Simulation summary

Task: estimate the PBEsol result for the band of the umbrella of CH3 bonded to Al (3 modes per cell) at the reacting site after the step O-SiMe3* + [AlMe2(OiPr)]2 → O-Al2Me3(OiPr)2* + SiMe4 (earlier: SiMe3(NMe2) binds at O-H and loses NMe2 as HNMe2) on α-cristobalite SiO2(101) with 4.9 single silanols per nm² (1.6 nm² cell) (remark: not checked against measurements; the product may have lower forms).
Answer: infrared intensity I_⊥ (per cell, field perpendicular to the surface plane) 110 km/mol